Mo(PF3)6 adsorbed on Mo(110) with an I precoverage of 3.4 nm⁻², 1.75 nm² cell by rev-vdW-DF2 (remark: a ligand is bound by another atom than usual) -> shortest P–Mo bond length between adsorbate and surface 2.28 angstrom, longest intra-adsorbate Mo-P bond length 2.38 angstrom, longest intra-adsorbate F-P bond length 1.70 angstrom, internal Mo-F bond length of the adsorbate 2.37 angstrom